DFT results

At the GGA-PBE level, Cd5HgS3TeSe2 (space group Pm) shows a formation energy referenced to the Pm phases of Cd5HgS3Te3 and Cd5HgS3Se3 of 1.355 meV per atom.